La4Co2ZnCd2 (space group Pm), +1.5% biaxial strain in the (001) plane by r2SCAN => distance from cadmium to the furthest atom in its first coordination sphere 3.519 Å, strain perpendicular to the (001) plane -1.634 %
ordered Mg0.4Cd0.4Hg0.2Te (space group Cm), (001) biaxial strain, ε = -2% by r2SCAN => distance from cadmium to the furthest atom in its first coordination sphere 2.837 Å, strain perpendicular to the (001) plane 2.315 %
CdHgZn3Se5 (space group Imm2), +3% biaxial strain in the (001) plane by r2SCAN => distance from cadmium to the furthest atom in its first coordination sphere 2.651 Å, strain perpendicular to the (001) plane -3.965 %
CaCd3O4 (space group Cmmm), (001) biaxial strain, ε = +0.5% by HSE06 => distance from cadmium to the furthest atom in its first coordination sphere 2.378 Å, strain perpendicular to the (001) plane -0.430 %
Cd5Mg2STe6 (space group Cm), +2% strain applied along the [010] axis by r2SCAN => distance from cadmium to the furthest atom in its first coordination sphere 2.854 Å, average lateral strain -0.691 %
ordered Cd0.2Zn0.8O (space group Immm), +1.5% strain applied along the [010] axis by r2SCAN => distance from cadmium to the furthest atom in its first coordination sphere 2.311 Å, average lateral strain -0.512 %
Cd2Hg3S6Zn (space group Cm), at 2 GPa by r2SCAN => distance from cadmium to the furthest atom in its first coordination sphere 2.545 Å, relative change in volume ΔV/V0 -3.000 %
CdMnS2 (space group Cm), -1% biaxial strain in the (100) plane by PBEsol => distance from cadmium to the furthest atom in its first coordination sphere 2.515 Å, strain perpendicular to the (100) plane 0.995 %